At the SevenNet-0 (machine-learned potential) level, AgIn2Sn2 (space group I4mm) (under biaxial strain of -2.25% in the (001) plane, other dimensions fixed) shows a strain energy per atom of 7.945 meV per atom and a mean in-plane normal stress in the tension-positive convention of -2.343 GPa.